DFT results

Pt₃Fe₂ [I4/mmm] | AM05 | density of states within about 0.2 eV of the Fermi energy: 0.723 states/eV per atom | electron spin polarization in an energy window around EF: -36.09 % | highest spin magnetic moment among all atomic sites: 2.963 Bohr magnetons